Calculated properties

Pd2CuSn (P4/mmm); HSE06; density of states within about 0.4 eV of the Fermi level: 0.394 states/eV per atom
Ti8Ta2C5 (P-1), Mo substituting for Ti (site 2 of 4), 1 in 16; SOGGA; density of states within about 0.4 eV of the Fermi level: 0.647 states/eV per atom
La3Pt2Si4 (C2/m), neutral Pt-on-Si antisite (next to 2 Pt and 1 Si), 27-atom cell; PBEsol; density of states within about 0.4 eV of the Fermi level: 0.605 states/eV per atom
orthorhombic AsIn6P4Sb (No. 21); r²SCAN; density: 5.055 g/cm³; mean distance to the nearest neighbour: 2.597 Å; lattice constant a: 6.049 Å; lattice constant b: 18.13 Å; lattice constant c: 6.048 Å; mean distance from As to its 4 nearest neighbours: 2.635 Å
tetragonal Ag4Mg5Pd (No. 123); rev-vdW-DF2; density of states within about 0.2 eV of the Fermi level: 0.309 states/eV per atom
orthorhombic NiSc6Zn5 (No. 65), neutral Sc vacancy (next to 1 Ni, 6 Sc and 7 Zn), 36-atom host supercell; PBEsol; density of states within about 0.4 eV of the Fermi level: 0.802 states/eV per atom
GaAl5As5Sb (Pm), neutral As vacancy (site 4 of 5), 48-atom cell; BEEF-vdW; theoretical gap between filled and empty levels: 0.069 eV
monoclinic PtRh2Y (No. 12), Co substitutional on Pt (site 1 of 2), 1 out of 9; PBEsol; density of states within about 0.4 eV of the Fermi level: 0.778 states/eV per atom; spin polarisation near the Fermi level: -5.44 %; net spin moment of the cell: 0.461 μB; largest spin moment on one atom: 0.582 μB